{"compound": "Cl in place of one W atom 3.1 Å below the W(100) surface", "method": "r2SCAN+rVV10 on rescaled rev-vdW-DF2 geometries", "remark": "the same calculation in rev-vdW-DF2 missed its lab check on pure metals", "substitution energy (Cl taken from gaseous HCl minus ½ H2, W returned to solid W) [eV]": 5.23, "segregation energy (from the like site 4.6 Å deep, negative if this site is favored) [eV]": -0.54}
{"compound": "SiC", "space_group": "P6_3mc", "system": "Al substituting for C at the (0001) single Shockley-type stacking fault, (3,1) in Zhdanov notation,, 4H, Zhdanov sequence towards the Si face, q = -1", "method": "PBEsol on rescaled r2SCAN geometries (VASP)", "remark": "not checked against measurements; uncertain by about 0.005 eV from the potential step across the fault", "segregation energy (on the site nearest the fault plane, negative if bound, from the bulk's cubic site, from the side of the polar fault on which the guest's energy is lower) [eV]": -0.087}
{"compound": "amorphous Al2O3 with 7.2 OH per nm²", "system": "SiH2Cl2 adsorbed, 1.11 nm² cell", "method": "transition-state theory on HSE06-D3(BJ)//r2SCAN+rVV10", "remark": "not checked against measurements; includes a surface proton's move; one patch of a glass that a learned potential made; the slab has a lower form", "Arrhenius activation energy of molecular desorption (250 °C) [eV]": 1.09, "log10 of the rate constant of molecular desorption in s⁻¹ (150 °C)": 4.4, "log10 of the rate constant of molecular desorption in s⁻¹ (250 °C)": 7.0, "log10 of the rate constant of molecular desorption in s⁻¹ (350 °C)": 8.6, "log10 of the rate constant of molecular desorption in s⁻¹ (450 °C)": 9.8}
{"compound": "amorphous InGaZnO4 generated with a cooling rate of 3 K/ps", "system": "Ga atom (bonded to 4 O; 3.99 Å from the defect) at interstitial H (charge +1; as a hydroxyl; nearest metals Zn at 2.3 Å, Ga at 2.4 Å, In at 2.5 Å, In at 2.8 Å and Zn at 3.0 Å)", "method": "HSE06 on r2SCAN geometries", "remark": "such values missed their lab check; a learned potential made the glass; includes a lasting rearrangement of the glass", "quadrupole coupling C_Q of ⁷¹Ga [MHz]": 24.8}
{"compound": "the aqueous half-reaction [SnF(H2O)5]³⁺ + 2 e⁻ ⇌ [SnF(H2O)3]⁺ + 2 H2O", "method": "ωB97M-V/C-PCM//B3LYP-D4 with no outer waters and a literature proton hydration energy", "remark": "the same calculation in ωB97M-V/SMD missed its lab check", "standard reduction potential vs SHE [V]": 1.69}
{"compound": "reaction C5H6* → C5H5* + H* on the Si-terminated NbSi2(10-12) surface", "method": "harmonic transition-state theory on RPBE//rev-vdW-DF2", "remark": "the surface itself rearranges", "log10 of the forward rate constant in s⁻¹ (200 °C)": 5.9, "log10 of the forward rate constant in s⁻¹ (300 °C)": 7.3, "log10 of the forward rate constant in s⁻¹ (400 °C)": 8.3, "log10 of the backward rate constant in s⁻¹ (300 °C, per site at unit coverages)": 5.2, "log10 of the reaction probability per collision from the gas (300 °C)": -9.4}
{"compound": "gas-phase protolysis SiH3N(CH3)2 + CH3OH → SiH2(N(CH3)2)(OCH3) + H2", "method": "ωB97X-D3(BJ)", "activation entropy at 298 K and 1 bar (from separated reactants, singlet path) [J/(mol K)]": -171.3, "zero-point contribution to the activation enthalpy (from separated reactants, singlet path) [kJ/mol]": -2.4}
{"compound": "amorphous In-Ga-Zn oxide (In:Ga:Zn = 3:1:1)", "system": "In atom (neighbours O at 2.08, 2.08, 2.12 and 2.14 Å; H at 1.82 Å; nearest metal Zn at 3.28 Å; 1.82 Å from the defect) at an O vacancy holding one H (charge +1; as H on metal; the missing O was bonded to 3 In; nearest metals In at 2.1 Å, In at 2.1 Å, In at 2.1 Å, Ga at 3.5 Å and In at 3.8 Å)", "method": "HSE06 on r2SCAN geometries", "remark": "such values missed their lab check, which had only other elements; a learned potential made the glass", "quadrupole coupling C_Q of ¹¹⁵In [MHz]": 349, "field-gradient asymmetry η": 0.12}
{"compound": "the Al adatom on Al-terminated L12 Al3Sc(110)", "system": "ideal cut, lowest-energy termination", "method": "r2SCAN + transition-state theory with r2SCAN vibrations", "remark": "this method missed its lab check on pure metals' adatoms", "log10 of the defect's own diffusion coefficient in cm²/s at 300 °C (along [001])": -10.6, "log10 of the surface mass-transport diffusivity δD in cm³/s at 100 °C (along [001], stoichiometric crystal)": -26.2, "log10 of the surface mass-transport diffusivity δD in cm³/s at 300 °C (along [001], stoichiometric crystal)": -20.2, "log10 of the surface mass-transport diffusivity δD in cm³/s at 400 °C (along [001], stoichiometric crystal)": -18.5}
{"compound": "Pd9Hf5P7", "space_group": "Amm2", "system": "r2SCAN-optimized geometry with lattice parameters a < c < b", "method": "r2SCAN + Boltzmann transport with a constant mean free path", "remark": "this method missed its lab check; the bands' parts of the mean Hall coefficient nearly cancel, so unequal scattering could change even its sign; so anisotropic that a polycrystal's value can lie far from the mean", "ordinary weak-field Hall coefficient at 295 K (negative if electron-like) (field along a) [×10⁻¹⁰ m³/C]": -12.4, "ordinary weak-field Hall coefficient at 295 K (negative if electron-like) (field along b) [×10⁻¹⁰ m³/C]": 5.32, "ordinary weak-field Hall coefficient at 295 K (negative if electron-like) (field along c) [×10⁻¹⁰ m³/C]": 19.4, "ordinary weak-field Hall coefficient at 295 K (negative if electron-like) (averaged over directions) [×10⁻¹⁰ m³/C]": 4.11}
{"compound": "N2H4 adsorbed on Ru(0001) precovered with 1.9 (EtCp) per nm²", "system": "1.59 nm² cell", "method": "optB88-vdW//rev-vdW-DF2", "remark": "the same calculation in rev-vdW-DF2 missed its lab check on clean surfaces", "adsorption energy (negative if bound) [eV]": -1.07}
{"compound": "gas-phase reaction ZnCl2(NH3) → ZnCl2 + NH3", "method": "a collision-limit estimate on ωB97M-V//PBE0-D3(BJ)", "remark": "not checked against measurements", "log10 of an upper bound on the high-pressure rate constant in s⁻¹ (200 °C)": 6.1, "log10 of an upper bound on the high-pressure rate constant in s⁻¹ (300 °C)": 7.7, "log10 of an upper bound on the high-pressure rate constant in s⁻¹ (400 °C)": 8.8}